SiO2/Si0.5Ge0.5(001) strained to Si, Si dangling bond (backed by two Si and one Ge, a model of the Pb1 centre) near the interface, 1.0 Å into the Si0.5Ge0.5 from interface 1, total charge 0, reaction: Si• + H2 → Si-H + H by r²SCAN (remark: one path at one site in one model; the same calculation in HSE06 missed its lab check) → activation energy of the forward reaction 1.23 eV, barrier height for the reverse reaction 0.08 eV, ΔE = E_final − E_initial 1.15 eV
O vacancy near the interface of a HfO2 and SiO2 bilayer on Si(001), HfO2 outermost, 0.3 Å into the Si from interface 1, the upper (001) face of Si against SiO2, total charge 0, reaction: Si-Si + HF → Si-F + H-Si by HISS (remark: one path at one site in one model; more than one step, with one saddle converged; not checked against measurements) → activation energy of the forward reaction 1.43 eV, barrier height for the reverse reaction 1.88 eV
interfacial O vacancy in the SiO2/Si(001) model 2, 1.4 Å into the Si from interface 1, total charge +1, reaction: Si-H-Si → Si-Si + H on a nearby anion by HSE06 (remark: one path at one site in one model; not checked against measurements) → activation energy of the forward reaction 1.67 eV, barrier height for the reverse reaction 1.16 eV, ΔE = E_final − E_initial 0.51 eV
ordinary Ga–O bond in the vicinity of the interface of amorphous Al2O3 on amorphous InGaZnO4, 2.3 Å into the amorphous InGaZnO4 from interface 1, total charge 0, reaction: among the atoms of Ga-O + HF, a step that breaks Ga-O and O-H and forms O-H by r²SCAN+rVV10 (remark: one path at one site in one model; a more direct path may be much lower; not checked against measurements) → activation energy of the forward reaction 0.46 eV, barrier height for the reverse reaction 0.60 eV
O vacancy near the interface of monoclinic HfO2 with its (001) face on amorphous SiO2, 0.5 Å into the monoclinic HfO2 from interface 2, total charge +1, reaction: H in the O vacancy → the vacancy + H on a nearby anion by HSE06 (remark: one path at one site in one model; not checked against measurements) → activation energy of the forward reaction 2.49 eV, barrier height for the reverse reaction 0.44 eV, ΔE = E_final − E_initial 2.05 eV
an O vacancy near the interface of amorphous Al2O3 on amorphous In3GaZn2O8, 1.3 Å into the amorphous In3GaZn2O8 from interface 1, total charge +2, reaction: H in the O vacancy + H on a nearby anion → the vacancy + H2 by HISS (remark: one path at one site in one model; not checked against measurements) → activation energy of the forward reaction 1.30 eV, barrier height for the reverse reaction 0.53 eV, ΔE = E_final − E_initial 0.77 eV
a Si dangling bond (backed by three Si) near the interface of SiO2 on Si0.75Ge0.25(001) strained to Si, 0.8 Å into the Si0.75Ge0.25 from interface 2, total charge 0, reaction: Si-H + H′2 → Si-H′ + HH′ by HISS (remark: one path at one site in one model; the same calculation in HSE06 missed its lab check) → activation energy of the forward reaction 2.65 eV, barrier height for the reverse reaction 2.66 eV, ΔE = E_final − E_initial 0.00 eV
a Si dangling bond (backed by two Ge and one O) near the interface of HfO2/SiO2 on Si0.75Ge0.25(001) strained to Si, 0.4 Å into the Si0.75Ge0.25 from interface 4, the lower (001) face of Si0.75Ge0.25 against SiO2, total charge 0, reaction: among the atoms of Si• + H2S, a step that breaks Hf-S and forms Si-S and Hf-H by HISS (remark: one path at one site in one model; a more direct path may be much lower; not checked against measurements) → activation energy of the forward reaction 0.76 eV, barrier height for the reverse reaction 0.21 eV
a Ge dangling bond (backed by three Ge) near the interface of GeO2 on Ge(001), 1.5 Å into the Ge from interface 2, total charge +1, reaction: Ge-H + H in a bond of the channel → bare Ge + H2 by HSE06 (remark: one path at one site in one model; an end point may not be fully relaxed; more than one step, with one saddle converged; not checked against measurements) → activation energy of the forward reaction 0.79 eV
V_O near the a-SiO2/a-InGaZnO4 interface, 1.3 Å into the amorphous InGaZnO4 from interface 1, total charge +1, reaction: H in the O vacancy → the vacancy + H on a nearby anion by HISS (remark: one path at one site in one model; not checked against measurements) → activation energy of the forward reaction 1.81 eV
a C dangling bond (backed by three Si) near the interface of SiO2 on the polar faces of 4H-SiC, 0.8 Å into the 4H-SiC from interface 2, the C face, (000-1), of 4H-SiC against SiO2, total charge 0, reaction: C• + HF → C-F + H by HISS (remark: one path at one site in one model; not checked against measurements) → activation energy of the forward reaction 2.89 eV, barrier height for the reverse reaction 1.28 eV, ΔE = E_final − E_initial 1.62 eV
threefold-coordinated As with a dangling bond, bonded to one As, one Ga and one In, near the interface of Al2O3 on the As-terminated In0.5Ga0.5As(001) surface, 1.4 Å into the In0.5Ga0.5As from interface 2, the lower As-terminated (001) face of In0.5Ga0.5As against Al2O3, total charge 0, reaction: among the atoms of As• + HF, a step that breaks As-H and forms As-H by r²SCAN+rVV10 (remark: one path at one site in one model; a more direct path may be much lower; more than one step, with one saddle converged; not checked against measurements) → activation energy of the forward reaction 1.95 eV